{"compound": "single oxygen vacancy flanked by 2 N that substitute for 2 O, near the interface of amorphous HfO2 on amorphous SiO2", "system": "at a depth of 0.3 Å in amorphous HfO2 from interface 1", "method": "hybrid DFT (HSE06)", "remark": "one site in one model; involves a charge at which two N have bonded as N2 or its anion; the defect moves or rebonds away from this site; this method missed its lab check", "isotropic N-14 hyperfine coupling of the atom with the most spin (charge state +5) [MHz]": 16.5}